Within r2SCAN, YCu2GeAs [I4mm] (lattice fixed to that of YRu2GeAs) (remark: doubtful) is found to have a density of states N(E) averaged over approximately EF ± 0.2 eV of 0.398 states/eV per atom.

Within r2SCAN+SOC, VWCN [P3m1] (uniaxially strained by +1.6% along [11-20], zero transverse strain) is found to have a density of states N(E) averaged over approximately EF ± 0.2 eV of 0.183 states/eV per atom, an average band velocity magnitude at EF of 2.652 10⁵ m/s, an energy relative to the unstrained structure of 5.049 meV atom⁻¹ and a σ_uniaxial (tensile > 0) of 10.36 GPa.

Within PET-OMAD-S (machine-learned potential), Cu2HgSiSe4 [I-42m] is found to have an elastic stiffness c44 of 32.71 GPa, a Voigt-Reuss-Hill Poisson ratio ν_VRH of 0.346, a polycrystalline longitudinal elastic wave velocity vl of 3.923 km/s, a polycrystalline transverse sound velocity of 1.903 km/s and a Debye temperature ΘD from the average sound velocity of 227.1 K.

Bi2Te2SeS [P-1] was studied in r2SCAN (remark: doubtful: the gap is so narrow that the bands may be inverted), where its directionally averaged hole effective mass (harmonic mean) equals 0.492 mₑ.

Ga4P3As [P3m1] (-0.5% biaxial strain in the (11-20) plane) was studied in HSE06, where its theoretical band-gap energy equals 1.78 eV. Experimentally, GaP0.75As0.25 (alloy, F-43m) has a band gap of 2.12 eV (300 K, indirect, single-crystal epitaxial film, optical measurement).

Within r2SCAN, CsZnP [P-6m2] (remark: doubtful) is found to have an electron effective mass of 0.22 mₑ.

Pt4AlGa3Ge4 [P-43m] was studied in PBEsol, where its volume per atom equals 17.5 A^3/atom.

SrCa2P2 [P-3m1] was studied in PBEsol, where its static relative permittivity equals 14.6.

Within GAM, MgLaNi2Ge2 [P-3m1] (lattice fixed to that of MgLaNi2Si2) is found to have a density of states N(E) averaged over approximately EF ± 0.2 eV of 0.580 states/eV per atom.

Y2CuAgSn [Amm2] (2 GPa) was studied in PET-OMAD-S (machine-learned potential), where its volume per atom equals 21.0 A^3/atom.

Within r2SCAN, VMg3Se4 [P-43m] is found to have a volume per atom of 28.3 A^3/atom.

LaPdZnGe2 [I-4m2] was studied in PET-MAD-S 1.6 (machine-learned potential), where its E_form equals -0.76 eV atom⁻¹.